First-principles data

1. acid-hydrolytic rupture of the Si–N linkage of Si(NH2)F2-N(SiH3)2 (a molecular model of silicon nitride) by H3O⁺ in aqueous media, 3 further explicit waters, etchant at 1 mol/L, associative path: ωB97M-V/C-PCM//B3LYP-D4 (remark: this method missed its lab check; the change with temperature is unreliable; ωB97M-V's Si-N barriers are far below those from measured etch rates) log10 of the Eyring rate per bond in s⁻¹ (80 °C, 1 mol/L of etchant) 6.7, log10 of the Eyring rate per bond in s⁻¹ (160 °C, 1 mol/L of etchant) 6.1
2. oxidation of the Ge–Si bond in Ge(SiH3)(OH)2-SiH3 (a cluster model of SiGe) by aqueous H2O2 in the presence of HCl, 3 further explicit waters, etchant at 1 mol/L, its parts already together, multistep oxidation: LC-ωPBE-D3(BJ)/SMD//B3LYP-D4 (remark: this method missed its lab check; the change with temperature is unreliable; ωB97M-V's barriers for Ge and SiGe are far above those from measured etch rates) log10 of the Eyring rate per bond in s⁻¹ (80 °C, 1 mol/L of preassociated etchant) -5.3
3. the aqueous cleavage of the Ta-O bond of TaO(OH)2-OTaO(OH)2 (a cluster model of Ta2O5) by HO2⁻ (keeping its O-O bond), 3 further explicit waters, etchant at 1 mol/L, a path on which the metal first binds the new group: ωB97M-V/C-PCM//B3LYP-D4 (remark: this method missed its lab check; the change with temperature is unreliable; rough, as its top isn't a saddle; the metal has fewer neighbors than in many solids, so may react far more easily than its film; the metal may hold too few waters; ωB97M-V's barriers on metals are below measured ones; forms with a further bridge, which can be much lower, were left out) log10 of the Eyring rate per bond in s⁻¹ (80 °C, 1 mol/L of etchant) 2.4
4. aqueous cleavage of the Si-Sb bond of SiH2(OH)-SbH2 (a cluster model of antimony-doped silicon) by OH⁻, 3 further explicit waters, etchant at 1 mol/L, associative path: PBE0-D3(BJ)/SMD//B3LYP-D4 (remark: this method missed its lab check; the change with temperature is unreliable) log10 of the Eyring rate per bond in s⁻¹ (80 °C, 1 mol/L of etchant) 4.1
5. aqueous Sc-O scission with HF as the etching species (ScF2(H2O)-OSc(OH)2(H2O) cluster for Sc2O3), 3 further explicit waters, etchant at 1 mol/L, a path on which the metal first binds the new group: PBE0-D3(BJ)/SMD//B3LYP-D4 (remark: this method missed its lab check; the change with temperature is unreliable; rough, as its top isn't a saddle; the metal has fewer neighbors than in many solids, so may react far more easily than its film; the metal may hold too few waters; ωB97M-V's barriers on metals are below measured ones; forms with a further bridge, which can be much lower, were left out) log10 of the Eyring rate per bond in s⁻¹ (80 °C, 1 mol/L of etchant) 6.6
6. Zn-O bond cleavage in Zn(OH)(H2O)2-OZn(OH)(H2O)2 (a cluster model for In, Ga, Zn or Sn oxides such as IGZO or ITO) by HF2⁻ in aqueous solution, 3 further explicit waters, etchant at 1 mol/L, a path on which the metal first binds the new group: LC-ωPBE-D3(BJ)/SMD//B3LYP-D4 (remark: this method missed its lab check; the change with temperature is unreliable; the metal has fewer neighbors than in many solids, so may react far more easily than its film; the metal may hold too few waters; ωB97M-V's barriers on metals are below measured ones; forms with a further bridge, which can be much lower, were left out) log10 of the Eyring rate per bond in s⁻¹ (80 °C, 1 mol/L of etchant) 5.8
7. HF-induced Si–Si bond scission in the silicon model cluster Si(SiH3)2(OH)–SiH3 in the aqueous phase, 6 further explicit waters, etchant at 1 mol/L, associative path: PBE0-D3(BJ)/SMD//B3LYP-D4 (remark: this method missed its lab check; the change with temperature is unreliable) log10 of the Eyring rate per bond in s⁻¹ (80 °C, 1 mol/L of etchant) -3.4
8. aqueous Zr(OH)3-OZr(OH)3 + H2O2 reaction (Zr–O cleaved, etchant O–O bond preserved, ZrO2 cluster model), 3 further explicit waters, etchant at 1 mol/L, a path on which the metal first binds the new group: r²SCAN-D4/SMD//B3LYP-D4 (remark: this method missed its lab check; the change with temperature is unreliable; the metal has fewer neighbors than in many solids, so may react far more easily than its film; the metal may hold too few waters; ωB97M-V's barriers on metals are below measured ones; forms with a further bridge, which can be much lower, were left out) log10 of the Eyring rate per bond in s⁻¹ (80 °C, 1 mol/L of etchant) 4.3
9. aqueous cleavage of the As-O bond of As(OH)2-OAs(OH)2 (a cluster model of the native oxide of a III-V compound of As) by F⁻, 3 further explicit waters, etchant at 1 mol/L, associative path: r²SCAN-D4/SMD//B3LYP-D4 (remark: this method missed its lab check; the change with temperature is unreliable) log10 of the Eyring rate per bond in s⁻¹ (80 °C, 1 mol/L of etchant) 3.7
10. Ge–N bond cleavage in Ge(OH)3-NH2 (a cluster model of an oxidized germanium nitride surface) by OH⁻ in aqueous solution, 3 further explicit waters, etchant at 1 mol/L, associative path: LC-ωPBE-D3(BJ)/SMD//B3LYP-D4 (remark: this method missed its lab check; the change with temperature is unreliable) log10 of the Eyring rate per bond in s⁻¹ (80 °C, 1 mol/L of etchant) 6.1
11. the aqueous cleavage of the Si-H bond of SiH(SiH3)2-H (a cluster model of silicon) by NH2O⁻, 3 further explicit waters, etchant at 1 mol/L, associative path: ωB97M-V/C-PCM//B3LYP-D4 (remark: this method missed its lab check; the change with temperature is unreliable) log10 of the Eyring rate per bond in s⁻¹ (80 °C, 1 mol/L of etchant) 1.4
12. the aqueous cleavage of the Si-N bond of Si(SiH3)(NH2)2-NHSiH3 (a cluster model of silicon-rich nitride) by HF with H3O⁺, 3 further explicit waters, etchant at 1 mol/L, its parts already together, associative path: PBE0-D3(BJ)/SMD//B3LYP-D4 (remark: this method missed its lab check; the change with temperature is unreliable; probably overstates the barrier, as another protonated group would leave first; ωB97M-V's Si-N barriers are far below those from measured etch rates) log10 of the Eyring rate per bond in s⁻¹ (80 °C, 1 mol/L of preassociated etchant) 7.7